Computed values

Q: What does r2SCAN give for Fe2Pt5Ga in No. 55?
A: The field gradient Vzz (Fe) is 5.99 ×10²¹ V/m², the field gradient's asymmetry (Fe) is 0.47, the field gradient Vzz (Ga) is 5.15 ×10²¹ V/m², the field gradient's asymmetry (Ga) is 0.14, the quadrupole coupling size (Ga) is 21.3 MHz and the highest NQR line (Ga) is 10.7 MHz.

Task: estimate the r2SCAN result for MgZn2Ga2 in No. 139.
Answer: field gradient Vzz (Mg) 0.73 ×10²¹ V/m², field gradient's asymmetry (Mg) 0.00, quadrupole coupling size (Mg) 3.49 MHz, highest NQR line (Mg) 1.05 MHz, field gradient Vzz (Zn) -5.71 ×10²¹ V/m² and field gradient's asymmetry (Zn) 0.00

Q: What does r2SCAN give for LaCu2Ga in P63/mmc?
A: The field gradient Vzz (La) is -9.20 ×10²¹ V/m², the field gradient's asymmetry (La) is 0.00, the quadrupole coupling size (La) is 45.8 MHz, the highest NQR line (La) is 9.82 MHz, the field gradient Vzz (Cu) is 6.08 ×10²¹ V/m² and the field gradient's asymmetry (Cu) is 0.00.

Task: estimate the r2SCAN result for strontium metasilicate in No. 167.
Answer: field gradient Vzz (Si) -4.58 ×10²¹ V/m² and field gradient's asymmetry (Si) 0.79

Q: What does r²SCAN+rVV10 give for Rb2HfAs2S6 in No. 147?
A: The field gradient Vzz (Rb) is -1.83 ×10²¹ V/m², the field gradient's asymmetry (Rb) is 0.00, the quadrupole coupling size (Rb) is 5.91 MHz, the highest NQR line (Rb) is 2.95 MHz, the field gradient Vzz (Hf) is -2.41 ×10²¹ V/m² and the field gradient's asymmetry (Hf) is 0.00.

Task: estimate the r²SCAN+U+rVV10 result for Tl3NiCl6 in No. 14.
Answer: field gradient Vzz (Ni) -0.23 ×10²¹ V/m², field gradient's asymmetry (Ni) 0.49, quadrupole coupling size (Ni) 0.893 MHz and highest NQR line (Ni) 0.464 MHz

Task: estimate the r2SCAN result for Ca3Pd8In in No. 160.
Answer: field gradient Vzz (In) 0.11 ×10²¹ V/m², field gradient's asymmetry (In) 0.00, quadrupole coupling size (In) 2.01 MHz and highest NQR line (In) 0.335 MHz

Task: estimate the r2SCAN result for Zr4AlC2Se in No. 187.
Answer: field gradient Vzz (Al) -5.47 ×10²¹ V/m², field gradient's asymmetry (Al) 0.00, quadrupole coupling size (Al) 19.4 MHz, highest NQR line (Al) 5.81 MHz, field gradient Vzz (C) 0.26 ×10²¹ V/m² and field gradient's asymmetry (C) 0.00

Task: estimate the r²SCAN+rVV10 result for C5H9N2O8Y in No. 20.
Answer: field gradient Vzz (N) -5.05 ×10²¹ V/m², field gradient's asymmetry (N) 0.48, quadrupole coupling size (N) 2.50 MHz, highest NQR line (N) 2.17 MHz, field gradient Vzz (Y) 4.25 ×10²¹ V/m² and field gradient's asymmetry (Y) 0.76

Q: What does r²SCAN+rVV10 give for C13H11Br2NO3S2 in P-1?
A: The field gradient Vzz (N) is -5.11 ×10²¹ V/m², the field gradient's asymmetry (N) is 0.53, the quadrupole coupling size (N) is 2.53 MHz and the highest NQR line (N) is 2.23 MHz.

Q: What does r2SCAN give for Hf4InC2S in No. 187?
A: The field gradient Vzz (In) is -25.8 ×10²¹ V/m², the field gradient's asymmetry (In) is 0.00, the quadrupole coupling size (In) is 482 MHz, the highest NQR line (In) is 80.3 MHz, the field gradient Vzz (C) is 0.29 ×10²¹ V/m² and the field gradient's asymmetry (C) is 0.00.

Q: What does r²SCAN+U give for Ba3YU2O9 in No. 8?
A: The field gradient Vzz (Y) is -1.92 ×10²¹ V/m² and the field gradient's asymmetry (Y) is 0.71.